DFT results

Crystal  Space group  System  Theory  Remark  Result
m-zirconia  -  calcium-on-zirconium substitution adjacent to a carbon-on-oxygen substitution  HSE  the host may rearrange around C_O–Ca_Zr(+1)  charge-state transition level (-/+) referenced to the VBM 3.45 eV; charge-state transition level (-/+) under the CBM 1.76 eV
Au2(SeO3)2(SeO4)  Cmc21  interstitial Cu  r²SCAN+rVV10 with HSE06 band edges  further charges may be stable  charge-state transition level (+/2+) referenced to the VBM 0.96 eV; charge-state transition level (+/2+) under the CBM 1.71 eV
tetragonal NaPrO2  I4_1/amd  sodium on the praseodymium site  r²SCAN with HSE06 band edges  further charges may be stable; 4f levels left out  charge-state transition level (2-/-) referenced to the VBM 1.47 eV; charge-state transition level (2-/-) under the CBM 3.27 eV
2H-molybdenum disulfide  -  sulfur monovacancy adjacent to an oxygen-on-sulfur substitution  r²SCAN  -  charge-state transition level (-/0) referenced to the VBM 0.63 eV